DFT results

Compound; System; Method; Remark; Result
silicon (100)-(2×1) surface with one NH2 group and one hydrogen atom per dimer and the groups lined up on one side of the row; "band of the Mo-N stretch of NH bonded to Mo and Si (mixed with the Si-N stretch of NH bonded to Mo and Si; one mode per cell) at the reacting site after the step N-H* + MoO2Cl2 → N-MoO2Cl* + HCl, simulation cell of 1.2 nm²"; GGA-PBEsol; "not checked against measurements; the product may have lower forms; rough, from few k-points"; I_IR per cell (in-plane, x + y) 330 km/mol
hydrogen-covered (100) face of Si0.5Ge0.5 (2×1 phase, one H bound to each dimer atom); band of the Ge-H stretch of GeH bonded to Ge and two Si (one mode per cell) at the reacting site after the step Si-H* + MoO2Cl2 → Si-MoO2Cl* + HCl, simulation cell of 1.2 nm²; rev-vdW-DF2; "not checked against measurements; one random arrangement of the alloy; the product may have lower forms"; I_IR per cell (E ⊥ surface) 12 km/mol